DFT results

Formula & Space group & Case & Method & Remark & Carbon adsorption energy calculated with the RPBE functional [eV] & Oxygen adsorption energy calculated with the RPBE functional [eV] & ΔE_C* − ΔE_O* (RPBE) [eV] \\
\hline
tetragonal CaPt$_8$Zn$_{23}$(1 1 1) surface & No. 123 & slab: large & RPBE & relaxed again to a volume 9% larger than its try's & 3.33 & -0.41 & 3.75 \\